Calculated properties

The (001) surface of NaH [Fm-3m] (11.9 Å film) was studied in HSE06@PBE, where its EA equals 0.80 eV. Within WC, Ir2In3(0001) surface [P-3m1] (5.5 Å film) (remark: doubtful) is found to have an electronic DOS in a window of about ±0.2 eV centered on the Fermi energy of 0.749 states/eV per atom. Within LDA, RuH(110) surface [Fm-3m] (11.2 Å film) is found to have an E_vac − EF of 4.69 eV. YZrB4(11-20) surface [P6/mmm] (9.6 Å film) was studied in r2SCAN, where its nearest-neighbor distance averaged over all atoms equals 2.040 Å, its distance between the top and bottom atomic planes of the slab equals 8.632 Å and its smallest interatomic separation equals 1.678 Å. Within PBEsol, Se on the P site (next to 1 Al and 3 Ga) in Ga4AlP2Sb3 [Cm] (1 in 6) (remark: doubtful) is found to have a total spin magnetic moment of the cell of 0.374 μ_B and a highest spin magnetic moment among all atomic sites of 0.029 μ_B. Cl on the O site in Rb2BaO2 [C2/m] (1 in 14) was studied in HSE06, where its theoretical largest spacing between adjacent energy levels near the Fermi level equals 0.485 eV. YCu3P2 [C2/m] was studied in PET-OMat-S (machine-learned potential), where its average volume per atom equals 15.0 Å3/atom. A neutral native La interstitial in Mg2La2Sb2N [I4/mmm] (35-atom cell) was studied in MS0, where its electronic DOS in a window of about ±0.4 eV centered on the Fermi energy equals 0.387 states/eV per atom. Within SevenNet-l3i5 (machine-learned potential), Sb2Ge2O7 [C2/m] is found to have an average volume per atom of 14.6 Å3/atom. Within MACE-MPA-0+D3(BJ) (machine-learned potential), a sheet of ZrSn3S7Se [Pm] (1 layer) is found to have a ΔHf of -0.67 eV/atom. CaMnOS(100) surface [Cmc21] (3.7 Å film) was studied in HSE06 (remark: not the ground state; doubtful: the cells may differ in a second way, such as a distortion that only some of them made, so their differences needn't come from the stated change), where its EA equals 2.12 eV. Within r2SCAN, Ni on the Fe site in MnFeCo2 [P4/mmm] (25% Ni) is found to have an electronic DOS in a window of about ±0.4 eV centered on the Fermi energy of 0.543 states/eV per atom, a spin polarization near EF of -14.87 %, a total spin magnetic moment of the cell of 35.41 μ_B and a highest spin magnetic moment among all atomic sites of 3.254 μ_B. Within r2SCAN, Zr2HF [P-4m2] is found to have a density of 5.795 g cm⁻³, a nearest-neighbor distance averaged over all atoms of 2.070 Å, an average nearest-neighbor distance around H (CN = 4) of 2.014 Å and an average nearest-neighbor distance around F (CN = 4) of 2.238 Å. Within SevenNet-0 (machine-learned potential), a neutral Te-on-Sn antisite (site 3 of 3) in ZrSn3S7Te [P3m1] (36-atom cell, from the pure elements) (remark: doubtful: it includes the strain energy of another functional's geometry) is found to have a formation energy E_f of 1.64 eV. HfMnIr2 [Pmmm] was studied in PBEsol+DMFT, where its max. long-lived d moment (PM state) equals 3.723 μ_B and its maximum short-time (τ = 0) d-shell moment equals 3.862 μ_B. A neutral Ir vacancy in IrAl5 [I4/mcm] (48-atom cell) was studied in rev-vdW-DF2, where its electronic DOS in a window of about ±0.4 eV centered on the Fermi energy equals 0.328 states/eV per atom. Within r2SCAN, Au on the Si site (site 2 of 3) in Nb5Si3 [Fmmm] (1 in 12) (remark: doubtful) is found to have an energy of substitution of 2.31 eV. Within HSE06, CoPd2(001) surface [C2/m] (5.9 Å film) is found to have an E_vac − EF of 4.46 eV. Within r2SCAN, SrAgBi(110) surface [F-43m] (12.5 Å film) is found to have an EA of 3.38 eV. P substituting for S (next to 1 Mg and 3 Zn) in MgZn2S3 [Pmn21] (1 in 12) was studied in DD-r2SCANH, where its theoretical largest spacing between adjacent energy levels near the Fermi level equals 3.052 eV and its theoretical highest occupied to lowest unoccupied eigenvalue gap equals 0.000 eV. FeMnAl2 [P4/mmm] was studied in GAM, where its electronic DOS in a window of about ±0.4 eV centered on the Fermi energy equals 1.052 states/eV per atom, its spin polarization near EF equals -50.41 % and its highest spin magnetic moment among all atomic sites equals 3.203 μ_B. Ca2Ru4B2SnSi3 [I4mm] was studied in r2SCAN, where its ΔHf equals -0.52 eV/atom. The (110) surface of BaSnNb2O8 [C2/m] (10.0 Å film) was studied in LDA, where its EA equals 2.97 eV. Within HSE06, Ga on the B site in PdNi2B [Cmcm] (1 in 6) is found to have an electronic DOS in a window of about ±0.4 eV centered on the Fermi energy of 0.376 states/eV per atom.